Crystal & Space group & System & Functional & Remark & Result \\
\hline
H/Si(111) at 1 ML on top Si sites with 7.8 H atoms per nm² swapped for Cl & - & one impact of a neutral 25 eV Ar atom, incident along the normal, on a line that passes 1.72 Å from Cl 2.1 Å above the top and 1.72 Å from Si at the top, slab at 0 K, at the moment of the greatest force on the projectile & r2SCAN & not checked against measurements; one trajectory, not a mean & potential energy relative to the slab at rest and the projectile at infinity 5.52 eV \\
the gas-phase ligand exchange ScH2Cl + SiH4 → ScH3 + SiH3Cl & - & - & collision-limit rate theory on PBE0-D3(BJ)//ωB97X-D3(BJ) & not checked against measurements; no saddle was found, and the real rate may be far lower & upper-bound log₁₀[k_∞(100 °C)/(cm³ molec⁻¹ s⁻¹)] -29.9; upper-bound log₁₀[k_∞(200 °C)/(cm³ molec⁻¹ s⁻¹)] -25.5; upper-bound log₁₀[k_∞(300 °C)/(cm³ molec⁻¹ s⁻¹)] -22.6; upper-bound log₁₀[k_∞(400 °C)/(cm³ molec⁻¹ s⁻¹)] -20.6 \\
non-crystalline InGaZnO₄ formed by cooling at 3 kelvin per picosecond & - & O atom (neighbours Ga at 1.84 Å (which has 4 O), Ga at 1.97 Å (5 O), In at 2.15 Å (6 O)), defect-free, quenched sample 8, 1 eV broadening, energy scale calibrated to ZnO's measured peak & r2SCAN with a full core hole & such values missed their lab check; a learned potential made the glass & E_onset (O K-edge, σ = 0.25 Mb) 532.04 eV; normalized first moment of the O K-edge XAS spectrum over 528–548 eV 538.79 eV; position of the 1st of 4 absorption peaks at the O K edge 534.2 eV; E_peak (O K-edge XAS, 2nd of 4 peaks) 537.2 eV; hν at O K-edge XAS peak 3 of 4 539.4 eV; X-ray absorption peak energy E_p (O K edge, 4th of 4 peaks) 543.8 eV \\
HfZrO₄ & Pc & (Hᵢ–Sc(Hf)) defect complex, net spin 0 μB at charge 0 and 1 μB at charge -1 & DD-r2SCAN & one charge is never the lowest (negative U); the host also self-traps holes; such values missed their lab check & spectral width of the emission at T = 0 K (h⁺ capture, initial q = -1) 0.64 eV \\
Al(N(CH3)2)3Cl adsorbed on Al/Cu-terminated θ-CuAl2(101) & - & - & rev-vdW-DF2 & this method missed its lab check; the surface itself rearranges & E_form (ref. Al(s), CH₄(g), NH₃(g), HCl(g), H₂(g)) 1.05 eV \\
vitreous Al₃O₃N & - & reaction Al-O + H2 → Al-H + H-O of one molecule with one Al-O bond, at one 1.74 Å bond picked for a low transition state, with the attacked Al bonded to 3 O and 1 N, and the leaving O to 3 Al at angles of 117° and 126° to the bond, at the transition state & r2SCAN+rVV10 & a learned potential made the glass; the attacked bond doesn't fully break & net charge on the attacked Al by Bader partitioning 2.47 e; AIM charge on the departing oxygen atom -1.53 e; atoms-in-molecules (AIM) net charge of the molecule's attacking hydrogen -0.60 e; atoms-in-molecules (AIM) net charge of the transferred hydrogen 0.46 e \\
low quartz (SiO₂) & - & Tc(Si) defect, charge -1, spin 2, about C2 symmetry, nucleus: Tc with 4 O at 1.93 to 1.97 Å, part of the defect and with the most spin & HSE06 & - & net spin within the atom's Voronoi cell 3.272 electrons; s-projected spin magnetization within the atom's PAW sphere 0.028 electrons; local p-channel spin population (PAW-sphere projection) 0.023 electrons; d-orbital spin population in the atom's PAW sphere 2.888 electrons; f component of the site's PAW-sphere spin magnetisation 0.002 electrons \\
CHCHCHCHCCH/Ir(100) & - & - & r2SCAN+rVV10//rev-vdW-DF2 & the same calculation in rev-vdW-DF2 missed its lab check & formation energy w.r.t. CH₄(g) + H₂(g) 4.30 eV \\
GaN & - & (Fᵢ–Mn(Ga)) defect complex, charge -1, spin 2, about Cs symmetry, nucleus: F with 1 Mn at 1.82 Å and 2 Ga at 2.04 Å, part of the defect, 1.82 Å from the atom with the most spin & r2SCAN on HSE06 geometries & - & net spin within the atom's Voronoi cell 0.012 electrons \\
Si dangling bond (backed by two Si and one O) with added O near the interface of SiO2 on Si0.75Ge0.25(001) strained to Si & - & 0.8 Å into the Si0.75Ge0.25 from interface 2 & r2SCAN & one site in one model; the site was built around H, so may be tight; a lower structure may be missing; the passivant also bonds to other atoms; not checked against measurements & binding energy of O relative to a free O atom (positive if bound), charge state +1 before and after binding 6.02 eV; binding energy of O relative to a free O atom (positive if bound), charge state 0 before and after binding 6.26 eV; binding energy of O relative to a free O atom (positive if bound), charge state -1 before and after binding 7.10 eV; energy gain upon attaching an isolated oxygen atom with the electron chemical potential at the VBM of Si₀.₇₅Ge₀.₂₅ 6.20 eV; O binding energy E_b (free-atom reference, positive if bound, E_F at Si₀.₇₅Ge₀.₂₅ midgap) 6.49 eV; energy cost of removing the bound O as a free atom with E_F at the conduction band edge of Si₀.₇₅Ge₀.₂₅ 6.78 eV \\
inward transport of hydrogen atoms at the (100)-oriented tungsten surface & - & 1.2 H atoms/nm², from its most stable site up to 2.15 Å deep to that 2.15 to 4.3 Å deep & BEEF-vdW on rescaled rev-vdW-DF2 geometries & the same calculation in rev-vdW-DF2 missed its lab check & overall activation energy (no ZPE) 0.43 eV \\
amorphous CaMgSi2O6 & - & reaction Ca-O + H2 → Ca-H + H-O of one molecule with one Ca-O bond, at one 2.31 Å bond picked for a low transition state, with the attacked Ca bonded to 6 O, and the leaving O to 1 Si and 2 Ca at angles of 108° and 132° to the bond, with the molecule beside it, before it reacts & r2SCAN+rVV10 & a learned potential made the glass & leaving-group distance d(Ca–O_lg) at the attacked Ca 2.32 angstrom; d(Ca–H) between the attacked atom and the attacking atom from the molecule 2.91 angstrom; distance d(H–H) between the molecule's attacking atom and the atom being transferred 0.75 angstrom; d(O_leaving–H_transferred) 2.03 angstrom \\
orthorhombic (Pca2_1) ZrO₂(111) ferroelectric capacitor with Ru(0001) electrodes at zero bias & - & 6 cation planes thick, hcp Ru strained to fit the film, abrupt single-domain model, polarization counted from cubic fluorite, with 1 O removed for each outermost cation at its top interface, polarized away from the top interface, at the interface that the polarization points away from & r2SCAN+rVV10 & not checked against measurements & number of contacts from film O to electrode Ru, normalized by interface area 2.2 per nm²; minimum d(O–Ru) across the interface (film O, electrode Ru) 2.21 angstrom; interatomic distance averaged over O(film)···Ru(electrode) contacts 2.21 angstrom; number of contacts from film Zr to electrode Ru, normalized by interface area 37.2 per nm²; minimum d(Zr–Ru) across the interface (film Zr, electrode Ru) 2.56 angstrom; interatomic distance averaged over Zr(film)···Ru(electrode) contacts 3.14 angstrom \\
the gas-phase protolysis Pt(CH3)3Cp + PH3 → Pt(CH3)2(PH2)Cp + CH4 & - & - & PBE0-D3(BJ)//ωB97X-D3(BJ) & the same calculation in ωB97M-V missed its lab check on transition metals' reaction enthalpies & molar reaction enthalpy Δ_rH at T = 298 K -91.7 kJ/mol \\
HfC & Fm3̄m & palladium impurity atoms dissolved, rich limits set by the pure elements or spontaneous vacancies, ignoring other compounds & RPBE on r2SCAN geometries & not checked against measurements & activation energy for interstitial diffusion at equilibrium under Hf-rich conditions, referenced to the most stable site 6.04 eV; activation energy for interstitial diffusion at equilibrium under C-rich conditions, referenced to the most stable site 5.48 eV \\
octafluorocyclobutane adsorbed on bare TiN(111), ending in Ti & - & coverage 1.08 per nm², intact & r2SCAN+rVV10 & this method missed its lab check; the slab's magnetism is unchecked; the slab's magnetism is probably much exaggerated; at best metastable, as a reacted form is lower in r2SCAN+rVV10 & E_ads (negative for stable adsorption) -0.32 eV \\
amorphous indium zinc oxide with an atomic In:Zn ratio of 1:2 & - & O atom (bonded to 1 In and 3 Zn; 2.63 Å from the defect) at an O vacancy holding one H (charge -1; as H on metal; the missing O was bonded to 1 In and 3 Zn; nearest metals Zn at 1.9 Å, Zn at 2.1 Å, In at 2.3 Å, Zn at 2.4 Å and Zn at 2.8 Å) & HSE06 on r2SCAN geometries & such values missed their lab check; a learned potential made the glass; it may ionize in a larger cell; metals trap two of the electrons, and in HSE06 such forms are almost never as stable as charge +1; the sign means little, as η is near 1 & C_Q(¹⁷O) -1.82 MHz \\
reaction Ru(C6H6)(chd)* → Ru(cyclo[CCHCHCHCHCH])(chd)* + H* on Al-terminated RuAl(100) precovered with 14.9 Al per nm² & - & 1.61 nm² cell, chd: 1,3-cyclohexadiene & optB88-vdW//rev-vdW-DF2 & the same calculation in rev-vdW-DF2 missed its lab check on clean surfaces' barriers; the layer is metastable & activation energy from the adsorbed reactant 1.05 eV; E_TS − E(gas-phase reactant) 0.08 eV \\
a-InGaZnO (In:Ga:Zn = 2:1:3) & - & In atom (bonded to 4 O at 2.08 to 2.12 Å), defect-free, quenched sample 5 & LAK on r2SCAN geometries & such values missed their lab check, which had only other elements; a learned potential made the glass & indium-115 quadrupolar coupling C_Q 190 MHz \\
ZnO & - & (S(O)–N(O)) defect complex, charge +2, spin 1/2, about C1 symmetry, nucleus: Zn with 3 O at 1.91 to 1.95 Å and 1 S at 2.38 Å, 3.3 Å from the atom with the most spin & DD-PBE0 on HSE06 geometries & - & eQV_zz/h (⁶⁷Zn) 35.8 MHz; net spin within the atom's Voronoi cell 0.023 electrons \\
amorphous HfO₂ with a surface fluorine density of 6.7 nm⁻² & - & F atom (bonded to Si, and to Hf of the surface; one of 3 alike) of intact adsorbed SiF4, coverage 0.84 per nm² & PBEsol ΔSCF on r2SCAN+rVV10 geometries & its lab check passed, but had no case like this; one small patch, and a learned potential made the glass; the surface is metastable, as it has a lower form; a bond of the surface opens & BE(F 1s) relative to E_vac of the surface prior to adsorption (single-line experimental calibration) 691.80 eV \\
clean (110) surface of copper & - & C atom (in C2H5Zn; bonded to 3 H and C) of the adsorbed product of the step ZnEt2 → ZnEt* + Et*, coverage 0.93 per nm² & r2SCAN on r2SCAN+rVV10 geometries & the product may have lower forms & initial-state Bader charge of C (no core hole) 0.06 e; Bader charge on C in the core-hole state, including the charge of the hole -1.09 e; number of electrons gained by the adsorbate on core-hole formation from Bader analysis, which overestimates the charge transfer 0.54 \\
H-covered diamond(111) at 1 monolayer (H : top C = 1:1) & - & etch step (*C)3CH + HF(g) → (*C)2CHF + *CH (HF breaking the C-C back bond), 0.88 nm² cell & transition-state theory on rev-vdW-DF2//r2SCAN+rVV10 & r2SCAN+rVV10 missed its lab check on barriers & common logarithm of the rate in s⁻¹ per empty site for crossing the barrier from the gas at 1 Torr and 25 °C -88.0; common logarithm of the rate in s⁻¹ per empty site for crossing the barrier from the gas at 1 Torr and 250 °C -49.1; common logarithm of the rate in s⁻¹ per empty site for crossing the barrier from the gas at 1 Torr and 600 °C -28.3; log10 of the elementary-step rate constant in s⁻¹ from the adsorbed state at T = 25 °C -81.7 \\
symmetric [12̄10] tilt GB on the (202̄5) plane in hcp Ti & - & - & r2SCAN & r2SCAN puts another bulk phase lower; may depend on the cell's size & radius of the largest interstitial hole, to the nearest nucleus 2.26 angstrom \\
cubic Y₂O₃ & Ia3̄ & (Zr(Y)–Ge(Y)) defect complex, in its lowest form at each charge & r2SCAN & the supercell may bias an open shell's anisotropy; not checked against measurements & lowest (most negative or least positive) strain derivative of the formation energy among defect orientations, (001) biaxial tension, charge state -1, Fermi level at the valence band maximum -71 meV/%; largest (most positive) strain derivative of the formation energy among defect orientations, (001) biaxial tension, charge state -1, Fermi level at the valence band maximum 47 meV/%; strain derivative of the defect formation energy for uniaxial stress along [110] (tensile strain positive), charge state -1, E_F at the VBM, minimum over defect orientations -54 meV/%; strain coefficient of the formation energy (tension positive) for uniaxial loading along [110] with free lateral relaxation, most positive over orientations, charge -1, Fermi level at E_V 63 meV/% \\
single Au adatom at a densely packed step edge of Ni(100) & - & - & r2SCAN+rVV10 & this method missed its lab check on metal adatoms & adsorption energy at the base of the step, with respect to an isolated atom (negative means binding) -4.223 eV \\
fluorinated α-phase Al₂O₃(0001) with 15.3 F per square nanometre & - & reaction Al* + 3 F* + 3 CH3SH(g) → Al vacancy + Al(SCH3)3(g) + 3 HF(g) at a top Al atom (originally bonded to 3 O and 3 F), 1.37 nm² cell & r2SCAN+rVV10 & this method missed its lab check on which materials etch & overall reaction energy per removed atom 7.12 eV \\
P substituting for Co at the coincidence interface of Si-terminated CoSi2(111) with bcc Ta(110) & - & substituting for Co 0.6 Å from the interface plane, one solute atom per 1.22 nm², matched at 5:8 surface cells, rotated by 24.7°, Ta strained by 0.5% and -1.5% & r2SCAN & not checked against measurements; an idealized interface, with no sites tried inside the Ta; the solute relaxes over 1 Å off that site & solute binding energy relative to a substitutional site in bulk CoSi₂, negative if bound 0.29 eV \\
gaseous In2(C4H7O3)2(Me)4 in the saturated vapor over solid In2(C4H7O3)2(Me)4 (C4H7O3 has SMILES COC(=O)C(C)[O-]) & - & molecular crystal, space group P21 & rev-vdW-DF2 & this method missed its lab check on differences between like compounds; melting and decomposition are ignored; this method overstates metal-organics' vapor pressures, on average over tenfold; this functional's sublimation energies depend on the pseudopotentials & mole fraction in the saturated vapor at a total pressure of 1 Torr 1 \\
a-InGaZnO (In:Ga:Zn = 3:2:1) & - & O atom (neighbours Ga at 1.80 Å (which has 4 O), In at 2.10 Å (5 O), In at 2.16 Å (6 O)), defect-free, quenched sample 6, 1 eV broadening, energy scale calibrated to ZnO's measured peak & r2SCAN with half a core hole & such values missed their lab check; a learned potential made the glass & E_onset (O K-edge, σ = 0.25 Mb) 532.31 eV; normalized first moment of the O K-edge XAS spectrum over 528–548 eV 538.63 eV; position of the 1st of 2 absorption peaks at the O K edge 534.2 eV; E_peak (O K-edge XAS, 2nd of 2 peaks) 538.8 eV \\
organosilicate glass (SiCOH) with one methyl group to each Si (modelled as Si22C22O33H66) & - & reaction Si-CH3 + HBr → Si-Br + CH4 of one molecule with one Si-CH3 bond, at one 1.85 Å bond picked for a low transition state, with the attacked Si bonded to 2 O and 2 C, and the leaving C to 3 H and 1 Si at angles of 111°, 111° and 113° to the bond & r2SCAN on r2SCAN+rVV10 geometries & barely checked against measurements; the glass is a bond-switching model; probably about 0.2 eV too low, to judge by coupled cluster on molecules & transition-state energy relative to the gas-phase molecule and pristine glass 1.28 eV; activation energy E_a from the lowest-energy pre-reaction state at the bond 1.32 eV \\
CuZn(110) & Pm3̄m & 16.5 Å slab, relaxed in the 1×1 cell, cut between atomic planes 2.06 Å apart, with Cu and Zn outermost on both sides & r2SCAN & - & E_vac − E_F 4.8 eV \\